First-principles data

Crystal  Space group  System  Theory  Energy of formation [eV per atom]  experimental value
LiAuAl2S4  I-4  -  PET-MAD-S 1.6 (machine-learned potential)  -1.12  -
ReIr5  Cmmm  -  DFT-HSE06  -0.14  -
wurtzite cadmium oxide  -  started as wurtzite  RPA@r2SCAN  -1.18  CdO (monteponite, Fm-3m): formation enthalpy -258.2 kJ/mol, or -1.338 eV/atom
Cd2Al  P-62m  -  DFT-HSE06  0.15  -